Computed values

Q: What does DFT-r2SCAN give for ZnGeTeO6 (space group P-31c)?
A: The Ge quadrupolar coupling constant CQ (absolute value) is 11.0 MHz, the highest Ge NQR frequency is 1.83 MHz, the principal component of the electric field gradient at the tellurium site is 4.64 ×10²¹ V/m², the asymmetry parameter of the electric field gradient at Te is 0.00, the principal component of the electric field gradient at the oxygen site is -12.1 ×10²¹ V/m² and the asymmetry parameter of the electric field gradient at O is 0.60.